Calculations on intermetallic La$_{2}$MgCo (P4/mmm, #123) with r²SCAN yield a formation energy of -0.04 eV per atom.